DFT results

Formula & System & Theory & Remark & Pair potential V(r) at r = 0.7 Å [eV] & Pair potential V(r) at r = 0.8 Å [eV] & Pair potential V(r) at r = 0.9 Å [eV] & Pair potential V(r) at r = 1 Å [eV] & Pair potential V(r) at r = 1.1 Å [eV] & Pair potential V(r) at r = 1.2 Å [eV] \\
\hline
two-atom system of uncharged S and Au in free space & lowest-energy electronic solution found, vs. two non-interacting atoms & scalar-relativistic PBE0 & not checked against measurements & 589.8 & 357.0 & 217.2 & 133.3 & 82.48 & 51.24 \\